Calculated properties

1. C13H17NO2S (P-1): r2SCAN+rVV10 energy separation between the two highest valence bands 0.00 eV
2. NbMo2Te4Se2 (R3m): r2SCAN+rVV10 minimum niobium–selenium bond distance d_min 2.62 Å, minimum molybdenum–tellurium bond distance d_min 2.71 Å